Simulation summary

NbOBr3 (P-42_1m), selenium replacing bromine (Se_Br) (1-fold site), 1 in 24 by HSE06+D3 -> a-axis lattice constant 11.87 Å, c-axis lattice parameter 3.909 Å, mean separation between the doped site and its nearest neighbour (NN) 2.452 Å, ΔV_atom/V_atom 0.026 %
BaMg2Ag4Zn (R-3m), lithium replacing silver (Li_Ag) (13-fold site), 1 in 16 by r2SCAN -> a-axis lattice constant 4.638 Å, c-axis lattice parameter 29.28 Å, ⟨d⟩ from the doped site to its 13 NNs 3.010 Å, ΔV_atom/V_atom 0.235 %
Pt2Ni3CuAl6 (Cm) by r2SCAN -> a-axis lattice constant 12.51 Å, b 4.162 Å, c-axis lattice parameter 7.253 Å
Sn3PtS5Se3 (P3m1), lead replacing tin (Pb_Sn) (site 2 of 3), 1 in 9 by r²SCAN+D3(BJ) -> a-axis lattice constant 3.702 Å, ⟨d⟩ from the doped site to its 6 NNs 2.666 Å, ΔV_atom/V_atom 0.405 %
Hf2Mn3Fe (P63/mmc) by r2SCAN -> a-axis lattice constant 5.164 Å, c-axis lattice parameter 8.334 Å, crystallographic density Dx 9.968 g cm⁻³, mean NN distance 2.708 Å, minimum nearest-neighbour distance 2.563 Å
Au6AgSn8 (R-3), As substituting for Sn (6-fold site), 1 in 16 by r2SCAN -> a-axis lattice constant 8.084 Å, c-axis lattice parameter 18.96 Å, ⟨d⟩ from the doped site to its 6 NNs 2.925 Å, ΔV_atom/V_atom -0.777 %
SiBi4Te7 (P-3m1), lead replacing bismuth (Pb_Bi) (site 2 of 2), 6.25% Pb by r²SCAN+rVV10 -> a-axis lattice constant 4.327 Å, c-axis lattice parameter 24.30 Å, ⟨d⟩ from the doped site to its 6 NNs 3.186 Å, ΔV_atom/V_atom -0.812 %
AuCu5Ga2 (I4/mmm) by r2SCAN -> a-axis lattice constant 5.360 Å, c-axis lattice parameter 7.277 Å
Ga2AlPSb2 (P1) by r2SCAN -> a-axis lattice constant 4.184 Å, b 8.366 Å, c-axis lattice parameter 9.353 Å
LaZrN2 (R-3m) by r2SCAN -> a-axis lattice constant 3.384 Å, c-axis lattice parameter 17.69 Å
Mg3Y3RhAgZn (P-6) by r2SCAN -> a-axis lattice constant 7.764 Å, c-axis lattice parameter 3.848 Å, crystallographic density Dx 5.090 g cm⁻³, mean NN distance 2.829 Å, mean separation ⟨d⟩ between zinc and its 6 closest neighbors 2.727 Å
Ta5Ga3, (100) film, about 10 Å thick by PBEsol -> a-axis lattice constant 5.062 Å, b 10.16 Å, mean NN distance 2.627 Å, thickness between the outermost atoms 9.014 Å